According to r²SCAN, a (20-1)-oriented surface of Ca4LuO(BO3)3 in Cm has a surface energy of 0.79 J/m2.
According to r²SCAN+rVV10, a (10-17)-oriented surface of CsLaTe2 in R-3m has a surface energy of 0.40 J/m2.
According to r²SCAN, BeGaNS in P3m1 (temperature: 300, grain: 20) has a lattice thermal conductivity along c at 300 K by the Boltzmann equation in r2SCAN of 30.67 W/(m K).
According to r²SCAN, a (312)-oriented surface of EuDy2Ta2WN6 in Cmcm has a surface energy of 1.61 J/m2.